Crystal & Symmetry & System & Functional & Remark & Result \\
\hline
reaction Rh(cyclo[CCH2CH2CHCHCH2CH2CH])(EtCp)* → Rh(EtCp)* + cyclo[CCH2CH2CHCHCH2CH2CH]* on Rh(100) & - & - & harmonic transition-state theory on RPBE//rev-vdW-DF2 & a much lower path may exist; DFT didn't follow the whole path; the saddle is mainly another motion than the bond's breaking & log10 of the backward rate constant in s⁻¹ (300 °C, per site at unit coverages) -8.7 \\
cubic RuSi & Pm-3m & titanium diffusing by the vacancy mechanism, on Ru's site, paired with a vacancy of Ru & RPBE on r2SCAN geometries & not checked against measurements; an upper bound; sensitive to the numerical settings; activation energies built on it missed their lab check & migration barrier (in all three dimensions) 3.34 eV; top of the highest hop in which the guest moves (above the lowest guest-vacancy pair) 1.65 eV \\
cubic Y2O3 & Ia-3 & Zr on Y's site next to interstitial O, in its lowest form at each charge & DD-r2SCAN & the supercell may bias an open shell's anisotropy; unreliable, as a carrier is only weakly bound; not checked against measurements & slope of the formation energy with tensile biaxial strain in the (001) plane (charge -2, Fermi level at the valence band top, minimum over orientations) -47 meV/%; slope of the formation energy with tensile biaxial strain in the (001) plane (charge -2, Fermi level at the valence band top, maximum over orientations) -36 meV/%; slope of the formation energy with tensile strain under uniaxial stress along [110] (charge -2, Fermi level at the valence band top, minimum over orientations) -45 meV/%; slope of the formation energy with tensile strain under uniaxial stress along [110] (charge -2, Fermi level at the valence band top, maximum over orientations) 15 meV/% \\
amorphous Ga2O3 & - & Ga atom (bonded to 5 O; 3.52 Å from the defect) at interstitial H (charge -1; as H on metal; nearest metals Ga at 1.6 Å, Ga at 2.3 Å, Ga at 3.0 Å, Ga at 3.1 Å and Ga at 3.2 Å) & r²SCAN & not checked against measurements; a learned potential made the glass; usually not the lowest form at this charge; without the cell's charged background, about 0.2 eV higher per unit of positive charge; with the core hole its sign may differ & initial-state Ga 1s binding-energy shift (relative to its element's mean in the defect-free film) 0.08 eV; initial-state Ga 1s binding-energy shift (relative to the same atom without the defect) 0.00 eV \\
Si(111), with one OH on each top Si atom, after replacing 5.2 OH per nm² by Cl & - & removal of one surface atom as SiCl2(g), 1.15 nm² cell & HSE06//r2SCAN+rVV10 & not checked against measurements; an upper bound & removal energy (at the easiest site found, with any ligands taken from the surface) 5.61 eV \\
interstitial O in amorphous Ga-Zn-O with an Ga/Zn atomic ratio of 1/2 & - & at a site where it rests at charge 0 as a peroxide ion, with O bonded to Ga at 1.89 Å, Zn at 1.98 Å, and O bonded to Zn at 1.96 Å, Zn at 1.98 Å & DD-PBE0 & a learned potential made the glass; not checked against measurements, and a related check on crystals missed; a single hole may be bound too weakly; one site in one model; includes a lasting rearrangement of the glass; a lower form of another sort isn't counted & transition level below conduction band (-1/-2) 2.38 eV; transition level above valence band (-1/-2) 1.76 eV \\
orthorhombic IrSi & Pnma & mode I cleavage on (001), MnP-type structure, axes b < a < c & r²SCAN & this method missed its lab check; r2SCAN probably overstates the clean faces' magnetism; leaves out plastic flow and lattice trapping & Griffith mode-I fracture toughness (lowest over the crack front's directions) 1.07 MPa m^0.5; Griffith mode-I fracture toughness (highest over the crack front's directions) 1.21 MPa m^0.5 \\
Si$_{0.5}$Ge$_{0.5}$ (100) (2×1) dimer-reconstructed surface, one H per dimer atom, with 13.1 extra O/nm² & - & recoil ejection of SiO2(OH)2 from the surface, kick along the outward normal to the group SiO2(OH)2 as a whole with ligands that it shared with its neighbours, which has 1 O-Ge and 1 O-Si bonds to the surface and whose Si lies 1.80 Å below the highest atom, 1.22 nm² cell at 0 K, one trajectory after a recoil of 12.43 eV, the departing fragment being the kicked atoms with any ligands that hung on them, less any that have broken away & r2SCAN molecular dynamics & may be off, as the trajectory didn't conserve energy well & greatest force pulling the departing fragment back 7.76 eV/Å; rise of the departing fragment at the greatest force 0.93 Å \\
gas-phase proton-transfer reaction Al(CH$_3$)$_2$Cl + CH$_3$SH → Al(CH$_3$S)(CH$_3$)Cl + CH$_4$ & - & - & r2SCAN-D4//ωB97X-D3(BJ) & the same calculation in ωB97M-V missed its lab check on activation energies & activation enthalpy at 298 K (from separated reactants, singlet path) -7.2 kJ/mol \\
reaction Al(CH3)* → Al* + CH3* on Al/Ir-terminated IrAl(110) precovered with 9.8 Al per nm² & - & 1.02 nm² cell & RPBE//rev-vdW-DF2 & this method puts whole depositions too far uphill; an adsorbed state may be short-lived; the search may have missed a lower arrangement of the layer & reaction energy (each species adsorbed separately) -0.28 eV \\
amorphous Si2N2O with 1.7 NH2, 3.4 OH and 3.4 NH per nm² & - & C atom (bonded to O and 2 C, and to N of the surface) of intact adsorbed acetone, coverage 0.85 per nm² & PBEsol ΔSCF on r2SCAN+rVV10 geometries & its lab check passed, but had no case like this; one small patch, and a learned potential made the glass; the surface is metastable, as it has a lower form & core-level C 1s binding energy (from the vacuum level of the adsorbate-free surface, calibrated to one measured line) 292.70 eV \\
BAs (F-43m) at a substitutional Zn doping level of 5.7×10²⁰ cm⁻³ (B-site dopant fraction x = 1.56%) & - & periodic array of neutral dopants, at the undoped r2SCAN lattice, no spin-orbit coupling & TASK on r2SCAN geometries & not checked against measurements & shift of the valence band edge on doping (aligned at the host's cores) 0.165 eV; spectral weight kept by the valence band edge 86 %; share of the valence band edge on Zn 4.1 %; shift of the conduction band edge on doping (aligned at the host's cores) 0.039 eV; spectral weight kept by the conduction band edge 98 %; share of the conduction band edge on Zn 0.6 % \\
shorted metal-ferroelectric-metal structure of Pca2_1 Hf$_{0.5}$Zr$_{0.5}$O$_2$(001) with Mo(110) as top and bottom electrodes & - & 8 cation planes thick, ordered alloy, bcc Mo strained to fit the film, abrupt single-domain model, polarization counted from cubic fluorite, with 1/2 O removed and 1/2 F added for each outermost cation at its top interface, at the bottom electrode & TASK on r2SCAN+rVV10 geometries & the same calculation in r2SCAN+rVV10 missed its lab check; includes any change in the interface's bonding & change in the electron barrier on polarization switching (pointing away from the electrode minus toward it) 0.06 eV \\
cubic AlNi & Pm-3m & atomic oxygen adsorbed on the (110) surface, unreconstructed, with the step along [1-11], on the vicinal (5 4 -1) surface with terraces 10.5 Å wide, one O per 9.9 Å of step, with O at the step, bonded to 1 Al of the step's edge, 1 Al of the terrace and 1 Ni of the terrace & GGA-PBEsol & not checked against measurements; on a coarse k-mesh; may be a saddle & energy above its best site at the step 0.40 eV \\
α-cristobalite SiO$_2$(101) with a single-silanol density of 4.9 nm⁻² & - & band of the O-H stretch of OH bonded to Si (one mode per cell) at the reacting site after the step O-HfCl3* + HCOOH → O-HfCl2(O2CH)* + HCl (earlier: HfCl4 binds at O-H and loses Cl as HCl), 1.6 nm² cell & GGA-PBEsol & such values missed their lab check in r2SCAN+rVV10; another conformer than in r2SCAN+rVV10; the product may have lower forms & harmonic wavenumber 3633 cm-1 \\
a shorted capacitor of polar (Pca21) Hf0.5Zr0.5O2 (001) between Cu(111) electrodes & - & 8 cation planes thick, ordered alloy, fcc Cu strained to fit the film, abrupt single-domain model, polarization counted from cubic fluorite, polarized from bottom to top, with one O moved from the film's outermost layer into the electrode at the bottom interface, one per 79 Å², neutral cell, planes counted from the interface that the polarization points away from & r2SCAN+rVV10 & not checked against measurements; the moved atom left the layer that it was put in & defect-induced band shift relative to the Fermi level in cation plane 1 0.11 eV; defect-induced band shift relative to the Fermi level in cation plane 2 0.18 eV; defect-induced band shift relative to the Fermi level in cation plane 3 0.15 eV; defect-induced band shift relative to the Fermi level in cation plane 4 0.12 eV; defect-induced band shift relative to the Fermi level in cation plane 5 0.09 eV; defect-induced band shift relative to the Fermi level in cation plane 6 0.06 eV \\
(V_S + 2F) defect near the interface of amorphous HfO$_2$ with a WS$_2$ monolayer & - & 1.5 Å into the monolayer WS2 from interface 1 & HSE06+D3(BJ) & one site in one model; a metastable level; includes a wider rearrangement of the stack; this method missed its lab check & transition level above valence band of monolayer WS2 (+1/0) 0.00 eV \\
LiF surface with (100) orientation & - & ligand transfer F* + SiBr(CH3)3 → Br* + SiF(CH3)3, which hands Br to a top Li atom (originally bonded to 5 F), 1.18 nm² cell & transition-state theory on r2SCAN+rVV10 & this method missed its lab check on barriers; the products lie above the transition state & log10 of the rate constant of crossing the barrier in s⁻¹ (from the adsorbed state, 150 °C) -2.9; log10 of the rate constant of crossing the barrier in s⁻¹ (from the adsorbed state, 250 °C) 0.0; log10 of the rate constant of crossing the barrier in s⁻¹ (from the adsorbed state, 350 °C) 2.0 \\
Mg4/Co(0001) & - & unreacted with the surface & RPBE & the same calculation in r2SCAN+rVV10 missed its lab check; a larger cell may hold a lower, longer shape & energy of the heaped or upright form less the flat-lying form 0.97 eV \\
the gas-phase addition WOF4 + Si2H6 → W(SiH3O)(SiH3)F4 & - & - & PBE0-D3(BJ)//ωB97X-D3(BJ) & not checked against measurements & reaction enthalpy at 298 K 12.8 kJ/mol \\
clean Ge(001)-2×1 & - & reaction GeH3CH3(g) → GeH2CH3* + H* (dissociative adsorption) at the two atoms of one dimer (bare Ge and bare Ge), 2.56 nm² cell & transition-state theory on HSE06-D3(BJ)//r2SCAN+rVV10 & r2SCAN+rVV10 missed its lab check on barriers & log10 of the rate of crossing the barrier in s⁻¹ (from the gas at 1 Torr, per free site, 300 °C) 0.9; log10 of the rate of crossing the barrier in s⁻¹ (from the gas at 1 Torr, per free site, 400 °C) 1.1; log10 of the rate of crossing the barrier in s⁻¹ (from the gas at 1 Torr, per free site, 500 °C) 1.2; log10 of the rate constant of crossing the barrier in s⁻¹ (from the adsorbed state, 300 °C) 6.3; log10 of the rate constant of crossing the barrier in s⁻¹ (from the adsorbed state, 400 °C) 7.2; log10 of the rate constant of crossing the barrier in s⁻¹ (from the adsorbed state, 500 °C) 7.9 \\
GaAlAs2 (P-4m2) with O on 3.12% of the As sites (6.8×10²⁰ cm⁻³) & - & ordered alloy, periodic array of neutral dopants, at the undoped r2SCAN lattice, site symmetry m, no spin-orbit coupling & TASK on r2SCAN geometries & not checked against measurements; another form is close in energy, and other methods may prefer it & shift of the valence band edge on doping (aligned at the host's cores) -0.076 eV; spectral weight kept by the valence band edge 89 %; share of the valence band edge on O 0.8 %; spin splitting of the valence band edge (minority minus majority) 0.020 eV; shift of the conduction band edge on doping (aligned at the host's cores) -0.008 eV; spectral weight kept by the conduction band edge 74 % \\
dissociation of adsorbed N$_2$H$_4$ into 2 adsorbed NH$_2$ on Ru(10-15) at an O precoverage of 8.9 nm⁻² & - & 1.35 nm² cell & harmonic transition-state theory on RPBE//rev-vdW-DF2 & the layer rearranges into a higher form than its reference, and a lower one may exist; the search may have missed a lower arrangement of the layer & log10 of the forward rate constant in s⁻¹ (200 °C) 8.2; log10 of the forward rate constant in s⁻¹ (300 °C) 9.2; log10 of the forward rate constant in s⁻¹ (400 °C) 9.9; log10 of the backward rate constant in s⁻¹ (300 °C, per site at unit coverages) -8.6 \\
hydroxylated ZrO$_2$(-111) (monoclinic) with 2.3 terminal OH, 2.3 bridging OH and 2.3 H$_2$O per square nanometre & - & reaction O-H* + Sn(NMe2)4 → O-Sn(NMe2)3* + HNMe2 (first ligand exchange), 1.33 nm² cell & r2SCAN+rVV10 & - & length of the new Sn-O bond in the product 1.98 Å \\
rock salt AlN with Mg on 12.5% of the cation sites and Ge on 12.5% of the cation sites & - & stress-free, one quasi-random Al36Mg6Ge6N48 cell & r2SCAN+rVV10 & this method missed its lab check & energy relative to the wurtzite phase 317.0 meV per formula unit \\
clean MgO(100) surface & - & etch step PF3(g) → F (on 2 Mg) + PF2 (on 2 Mg and 1 O), with the surface's Mg-O parted (PF3 breaking its P-F bond), 1.41 nm² cell & r2SCAN+rVV10 & the saddle covers only a later part of the step; the saddle may be that of another motion & zero-point correction to the transition-state energy (relative to the separated reactants) 0.02 eV \\
amorphous In-Zn-O with In:Zn = 5:1 & - & In atom (neighbours O at 2.15, 2.18, 2.19 and 2.19 Å; H at 1.84 Å; nearest metal Zn at 2.86 Å; 1.84 Å from the defect) at an O vacancy holding one H (charge -1; as H on metal; the missing O was bonded to 4 In; nearest metals In at 1.7 Å, In at 2.4 Å, In at 2.4 Å, In at 2.8 Å and Zn at 3.4 Å) & HSE06 ΔSCF on r2SCAN geometries & not checked against measurements; a learned potential made the glass; metals trap two of the electrons, and in HSE06 such forms are almost never as stable as charge +1; without the cell's charged background, about 0.2 eV higher per unit of positive charge & core-level In 3d binding-energy shift (relative to its element's mean in the defect-free film) -0.23 eV \\
single C atom adsorbed on Al(110) & - & - & transition-state theory on PBEsol & the same calculation in r2SCAN+rVV10 missed its lab check on barriers; the prefactor is assumed, and may be tenfold off & rate per path of hopping in the easiest direction (25 °C) 1700 s⁻¹; rate per path of hopping in the easiest direction (100 °C) 180000 s⁻¹; rate per path of hopping in the easiest direction (250 °C) 3.9e+07 s⁻¹; rate per path of hopping in the easiest direction (400 °C) 8.3e+08 s⁻¹ \\
N$_2$O* → N$_2$* + O* on Cp-precovered Ir(111) (1.9 Cp/nm²) & - & 1.61 nm² cell & RPBE//rev-vdW-DF2 & not checked against measurements; the layer rearranges into a lower form than its reference; the layer has a lower arrangement that the search missed & reaction energy (each species adsorbed separately) -1.91 eV \\
cubic ordered AlSb$_{0.75}$As$_{0.25}$ & P-43m & chlorine-on-arsenic substitution, an ordered alloy, with the pure elements as reservoirs & r2SCAN+rVV10 with HSE06 band edges & not checked against measurements & formation energy with Fermi level in mid gap 1.01 eV; most stable charge with Fermi level in mid gap 2 e \\
free-standing (001) slab of polar orthorhombic (Pca21) Hf$_{0.5}$Zr$_{0.5}$O$_2$ with 4 cation layers & - & polar axis c, Hf and Zr in alternate planes, with 2 H2O taken up on each face per 26 Å² cell & r2SCAN+rVV10 & not checked against measurements; it may have no barrier to the lower form; sensitive to the arrangement of H; only metastable & vacuum level at the polarization's positive face minus that at its negative face -0.57 eV \\
Ta atom at a Σ9 [1-10] asymmetric tilt boundary with (111)/(-1-15) boundary planes in fcc Cu & - & one solute atom per 1.00 nm² & r²SCAN & not checked against measurements & free-surface segregation energy from a substitutional site in bulk Cu (negative if bound) (solute at its most stable site on either fracture surface) -0.22 eV \\